Task: estimate the rev-vdW-DF2 result for the band of the rock of NH2 bonded to Si (the higher in wavenumber of 2 such; 4 modes per cell) at the reacting site after the step N-H* + MoF6 → N-MoF5* + HF on β-Si₃N₄(0001) surface terminated with 6.0 NH₂ and 6.0 NH per nm² (lateral cell size 1.5 nm²) (remark: such values missed their lab check in r2SCAN+rVV10; the product may have lower forms).
Answer: harmonic vibrational frequency (intensity-weighted average) 868 cm-1

Q: What does rev-vdW-DF2 give for the band of the Ge-H stretch of GeH bonded to Ge and two Si (one mode per cell) at the reacting site after the step NH3(g) → NH2* + H* (at the two atoms of one dimer (bare Ge and bare Ge)) on Si(001)-(2×1):H surface (termination intact outside the sites involved) (lateral cell size 2.4 nm²) (remark: the product may have lower forms)?
A: The harmonic frequency ω is 1985 cm-1.

Q: What does HSE06 at r²SCAN's lattice give for a defect pair of F replacing O and an interstitial H atom (F_O–Hᵢ) in low quartz (SiO₂) (charge 0, C1 symmetry, local vibrational mode: the 2nd highest of 4, a bend or wag of H across its bond to Si, in a phonon gap) (remark: its lab check passed, but had no case like this)?
A: The harmonic frequency ω is 939 cm-1.

Q: What does r²SCAN give for P replacing Hf (P_Hf) in monoclinic HfO₂ (charge +1, C1 symmetry, local vibrational mode: the 3rd highest of 4, mainly a stretch of O-P) (remark: its lab check passed, but had no case like this)?
A: The harmonic frequency ω is 953 cm-1 and the ω_harm (¹⁶O→¹⁸O, one O at 1.56 Å from defect P) is 922 cm-1.

Task: estimate the rev-vdW-DF2 result for the band of the C-C stretch of CH3 bonded to C (mixed with the rock of CH3 bonded to C; skeletal bend at S bonded to C and three Co; one mode per cell) at the reacting site after the step EtSH → SEt* + H* (EtSH dissociates at a bond to H) on Co(0001) (clean) (lateral cell size 0.8 nm²) (remark: such values missed their lab check in r2SCAN+rVV10; the product may have lower forms).
Answer: harmonic frequency ω 1028 cm-1

Task: estimate the HSE06 at r²SCAN's lattice result for N on C's site next to interstitial N in 4H-SiC [P63mc] (4H polytype, charge 0, Cs symmetry, local vibrational mode: the highest of 5, shared by the defect's N and N).
Answer: harmonic frequency ω 1279 cm-1

Task: estimate the PBEsol at r²SCAN's lattice result for a defect pair of Nb replacing Zr and Si replacing Zr (Nb_Zr–Si_Zr) in monoclinic ZrO₂ [P2₁/c] (charge -1, C1 symmetry, local vibrational mode: the 2nd highest of 2, mainly a stretch of O-Si) (remark: its lab check passed, but had no case like this).
Answer: harmonic frequency ω 823 cm-1

Task: estimate the PBEsol result for the band of the skeletal bend at B bonded to two F and Ru (the higher in wavenumber of 2 such; one mode per cell) at the reacting site before the step F* + BF2* → BF3 (earlier: BF3 dissociates at its bond to F) on Ru(0001) (clean) (lateral cell size 1.0 nm²) (remark: such values missed their lab check in r2SCAN+rVV10).
Answer: harmonic frequency ω 550 cm-1

Task: estimate the ωB97X-D3(BJ) result for gaseous IrS3 (name: iridium trisulfide).
Answer: harmonic vibrational frequency of mode 1 of 6 (ascending order) 103 cm-1, harmonic vibrational frequency of mode 2 of 6 (ascending order) 145 cm-1, harmonic vibrational frequency of mode 3 of 6 (ascending order) 171 cm-1, harmonic vibrational frequency of mode 4 of 6 (ascending order) 493 cm-1, harmonic vibrational frequency of mode 5 of 6 (ascending order) 534 cm-1 and harmonic vibrational frequency of mode 6 of 6 (ascending order) 538 cm-1

Q: What does PBEsol at r²SCAN's lattice give for a defect pair of an interstitial H atom and the N self-interstitial (Hᵢ–Nᵢ) in wurtzite AlN (charge 0, C1 symmetry, local vibrational mode: the 2nd highest of 4, a bend or wag of H across its bond to N)?
A: The harmonic frequency ω is 1435 cm-1.

Task: estimate the RPBE result for a defect pair of an interstitial O atom and an interstitial O atom (Oᵢ–Oᵢ) in Ge-I (at the measured lattice, charge 0, Cs symmetry, local vibrational mode: the 3rd highest of 4, shared by the defect's O and O).
Answer: vibrational wavenumber in the harmonic approximation using a cell with 64 sites and a single k point 528 cm-1

Task: estimate the ωB97X-D3(BJ) result for gaseous LuI3⁺ (doublet, cation of: lutetium triiodide).
Answer: harmonic vibrational frequency of mode 1 of 6 (ascending order) 30 cm-1, harmonic vibrational frequency of mode 2 of 6 (ascending order) 32 cm-1, harmonic vibrational frequency of mode 3 of 6 (ascending order) 97 cm-1, harmonic vibrational frequency of mode 4 of 6 (ascending order) 162 cm-1, harmonic vibrational frequency of mode 5 of 6 (ascending order) 190 cm-1 and harmonic vibrational frequency of mode 6 of 6 (ascending order) 240 cm-1

Q: What does HSE06 at r²SCAN's lattice give for interstitial F in wurtzite GaN [P63mc] (charge -1, C3v symmetry, local vibrational mode: the 2nd highest of 4 found about its light atoms, mostly of atoms other than the defect's F, 2-fold degenerate) (remark: further local modes may be missing)?
A: The harmonic frequency ω is 797 cm-1.